First-principles data

According to rev-vdW-DF2, the reaction Zr(CH3O)(MeCp)2* → Zr(CH3O)(MeCp)* + (MeCp)* on Al-terminated D023-ZrAl3(110) (remark: this method missed its lab check; the barrier may be far too high, as the path may not begin at the reactant's lowest pose; no saddle was found on the path) has an E<sub>max</sub>(proposed path) − E(adsorbed reactant) of 0.59 eV.
According to optB88-vdW//rev-vdW-DF2, Si<sub>2</sub>H<sub>6</sub>* → 2 SiH<sub>3</sub>* on Si-terminated CoSi<sub>2</sub>(111) with 6.3 CH<sub>2</sub>CHCH<sub>2</sub>/nm² preadsorbed (lateral cell area: 1.12 nm²) (remark: the same calculation in rev-vdW-DF2 missed its lab check on clean surfaces' barriers; the surface itself rearranges; the search may have missed a lower arrangement of the layer; no saddle, and the path may rise further) has an E<sub>max</sub>(proposed path) − E(adsorbed reactant) of 2.85 eV and a peak energy of the proposed reaction pathway with respect to the gaseous reactant of 2.34 eV.
At the r2SCAN+rVV10//rev-vdW-DF2 level, the reaction Ni(Me-amd)2* → Ni(Me-amd)* + Me-amd* on Al/Ni-terminated NiAl(110) precovered with 5.5 C2H5 per nm² (1.64 nm² cell, Me-amd: N,N'-dimethylacetamidinate) (remark: the same calculation in rev-vdW-DF2 missed its lab check on clean surfaces' barriers; the layer rearranges into a lower form than its reference; the barrier may be far too high, as the path may not begin at the reactant's lowest pose; counts from the reactant's rearranged layer; the top may be too high, as its layer is in a higher form than the reactant's; the search may have missed a lower arrangement of the layer; the barrier may be far too high, as the top wasn't joined to the reactant; getting through the layer probably has a higher barrier; no saddle, as the path falls straight to the products) shows an E<sub>max</sub>(proposed path) − E(adsorbed reactant) of 0.48 eV.
At the rev-vdW-DF2 level, the reaction RhF6* → RhF5* + F* on Rh(111) precovered with 9.9 O per nm² (1.01 nm² cell) (remark: this method missed its lab check on clean surfaces' barriers; the layer rearranges into a higher form than its reference, and a lower one may exist; the barrier may be too high, as the path starts above the reactants' lowest state; the search may have missed a lower arrangement of the layer; no saddle was found on the path) shows an E<sub>max</sub>(proposed path) − E(adsorbed reactant) of 1.36 eV.
At the r2SCAN+rVV10//rev-vdW-DF2 level, the reaction TiBr4* → TiBr3* + Br* on Al-terminated γ-TiAl(110) precovered with 3.7 CH3CH(CH2)CH3 per nm² (1.37 nm² cell) (remark: the same calculation in rev-vdW-DF2 missed its lab check on clean surfaces' barriers; the surface itself rearranges; the energy of spin polarization is rev-vdW-DF2's; the program warned about an electronic state; an adsorbed state may be short-lived; the layer rearranges into a higher form than its reference, and a lower one may exist; may include a further rebuilding of the surface; getting through the layer probably has a higher barrier; no saddle, as the path falls straight to the products; the slab's lower magnetic state isn't used) shows an E<sub>max</sub>(proposed path) − E(adsorbed reactant) of 0.00 eV.
At the r2SCAN+rVV10//rev-vdW-DF2 level, MoF<sub>6</sub>* → MoF<sub>5</sub>* + F* on Mo-precovered, Si-terminated Mo<sub>3</sub>Si(110) (17.7 Mo/nm²) (lateral cell area: 1.35 nm²) (remark: the same calculation in rev-vdW-DF2 missed its lab check on clean surfaces' barriers; it may split as it lands; no saddle, as the path falls straight to the products) shows an E<sub>max</sub>(proposed path) − E(adsorbed reactant) of 0.01 eV.
According to rev-vdW-DF2, the reaction MoBr4* → MoBr3* + Br* on Mo(110) precovered with 10.7 Si per nm² (1.12 nm² cell) (remark: this method missed its lab check on clean surfaces' barriers; no saddle was found on the path) has an E<sub>max</sub>(proposed path) − E(adsorbed reactant) of 0.11 eV and a peak energy of the proposed reaction pathway with respect to the gaseous reactant of -2.45 eV.
At the r2SCAN+rVV10//rev-vdW-DF2 level, the reaction Ru(chd)(CO)3* → Ru(chd)(CO)2* + CO* on Ru(10-11) (chd: 1,3-cyclohexadiene) (remark: the same calculation in rev-vdW-DF2 missed its lab check; no saddle, as the path falls straight to the products) shows an E<sub>max</sub>(proposed path) − E(adsorbed reactant) of 0.29 eV and a peak energy of the proposed reaction pathway with respect to the gaseous reactant of -4.93 eV.